Calculated properties

| Compound | Case | Method | Remark | Reaction energy for chemisorption from the gas, with reaction at the surface (negative = exothermic) [eV] |
|---|---|---|---|---|
| CF(ads) on bare monoclinic-phase HfO2(-111) | coverage 0.76 per nm², reacted: split into C (on Hf and O) and F (on Hf), 1 C-F bond opened | rev-vdW-DF2//r2SCAN+rVV10 | not checked against measurements; other products may be lower | -3.78 |